{"compound": "orthorhombic barium magnesium silicide BaMgSi", "space_group": "Pnma", "method": "r2SCAN with spin–orbit coupling", "remark": "The undoped crystal's own electrons and holes change the coefficient by 10 μV/K or more up to 10¹⁸ per cm³ at 300 K, up to 10¹⁹ at 600 K and up to 10²⁰ at 900 K, and the second set's often at heavier doping and lower temperature too. Those values hang on the gap, and on giving electrons and holes the same relaxation time. r2SCAN usually makes a gap too narrow. HSE06 gives these bands a gap of 0.37 eV", "undoped Seebeck coefficient with scattering by density of states (300 K) [μV/K]": -170, "undoped Seebeck coefficient with scattering by density of states (600 K) [μV/K]": -124, "undoped Seebeck coefficient with scattering by density of states (900 K) [μV/K]": -74}
{"compound": "orthorhombic C2H6N4O4PRb", "space_group": "Fdd2", "method": "r2SCAN+rVV10", "remark": "without LO-TO splitting", "highest zone-center phonon frequency [cm-1]": 3563}